ZnCd5S2Se4 in R3 by Stillinger-Weber (force field) => K0 58 GPa
monoclinic ordered Sb₂Se₀.₅S₀.₅Te₂ in Pm, monoclinic by DFT (PBE) => K0 13 GPa
CuAg3 in Pm-3m by PET-MAD-S 1.6 (machine-learned potential) => K0 96 GPa
orthorhombic W₂CoNi in Pmmm, orthorhombic by MACE-MPA-0 (machine-learned potential) => K0 295 GPa
rhombohedral ordered AlAs₀.₅Sb₀.₅ in R3m, rhombohedral by DFT (PBE) => K0 56 GPa
tetragonal ordered CoNiAl₁.₅In₀.₅ in I4mm, tetragonal by PET-OMat-S (machine-learned potential) => K0 152 GPa
orthorhombic Al₆As₄BiSb in C222, orthorhombic by PET-OMat-S (machine-learned potential) => K0 57 GPa
orthorhombic Fe₄Cu₂PtNi in Amm2, orthorhombic by EAM (force field) => K0 139 GPa
NaLi2Sb in P63mc by MACE-MPA-0+D3(BJ) (machine-learned potential) => K0 32 GPa
Nowotny–Juza LiCdAs by rev-vdW-DF2 => K0 46 GPa
cubic MoCoSi in F-43m, cubic by DFT (PBEsol) => K0 222 GPa
triclinic Y₄Al₂SnPbSi₄ in P-1, triclinic by MACE-MPA-0 (machine-learned potential) => K0 70 GPa